Computed values

formula & symmetry & method & DD-r2SCANH minimum direct gap minus fundamental gap [eV] \\
\hline
NaMgZnAlS4 & I-4 & DD-r2SCANH with spin-orbit coupling & 0.00 \\